Calculated properties

| Formula | System | Method | Remark | N(film)–Si(electrode) contacts per unit interface area [per nm²] | d_min(N_film–Si_electrode) [Å] | avg. contact length, film N to electrode Si [Å] | N(film)–Mo(electrode) contacts per unit interface area [per nm²] | d_min(N_film–Mo_electrode) [Å] | avg. contact length, film N to electrode Mo [Å] |
|---|---|---|---|---|---|---|---|---|---|
| wurtzite-phase Al0.86B0.14N(0001) film with top and bottom MoSi2(110) electrodes shorted together | 8 cation planes thick, ordered alloy with zigzag chains of the rarer cation, tetragonal MoSi2 strained to fit the film, abrupt single-domain model, at the interface that the polarization points away from | r2SCAN+rVV10 | not checked against measurements; an electrode reconstructed | 7.2 | 1.83 | 1.93 | 9.0 | 2.30 | 2.46 |